Calculated properties

Task: estimate the r2SCAN on HSE06 geometries result for Pd at the Al position in alpha-Al₂O₃ (charge -1, spin 1, about C3 symmetry, nucleus: O with 4 Al at 1.85 to 1.99 Å, 4.77 Å from the atom with the most spin, mean of 3 alike) (remark: in a test radical the isotropic part was over 25% off the all-electron value).
Answer: isotropic ¹⁷O hyperfine coupling a -1.60 MHz and axial ¹⁷O hyperfine coupling b (A∥ = a + 2b) -0.54 MHz